Simulation summary

We ran LAK on r2SCAN geometries on an O vacancy holding two H (charge +1; as two H on metals; the missing O was bonded to 2 In, 1 Ga and 1 Zn; nearest metals Ga at 2.1 Å, In at 2.2 Å, Zn at 2.3 Å, In at 2.5 Å and Zn at 3.2 Å) in InGaZnO<sub>4</sub> in the amorphous state (remark: not checked against measurements; a learned potential made the glass; the structure isn't a minimum in HSE06; this form is never the stable one in HSE06) and found that its overall ESR hyperfine broadening from In, Ga and H nuclei (standard deviation σ) is 15.5 mT, its overall ESR hyperfine broadening from In, Ga and H nuclei (standard deviation σ, single dominant nucleus excluded) is 8.7 mT and its normalized participation ratio of the spin density (~170-atom cell) is 0.043.